## (11-20) Co$_{2}$Sb$_{3}$ surface (R-3c, no. 167), thickness t = 9.6 Å
HSE06 hybrid DFT results
work function Φ: 4.8 eV

## Cd$_{6}$Se$_{5}$Te (P31m, no. 157)
PET-OMAD-S (machine-learned potential) results
formation energy: -0.5 eV atom⁻¹